Task: estimate the BEEF-vdW on rescaled rev-vdW-DF2 geometries result for Mo in place of one Si atom in the top plane of the Si-terminated C49-TiSi2(021) surface (axes a < c < b) (remark: the same calculation in rev-vdW-DF2 missed its lab check on pure metals; the real surface would probably be partly covered by its own adatoms; metastable, as the impurity lies lower away from the site).
Answer: substitutional formation energy E_form (Mo supplied by solid molybdenum, Si removed to solid silicon) 1.83 eV and ΔE_seg (this site minus the equivalent site at 5.4 Å depth) 0.37 eV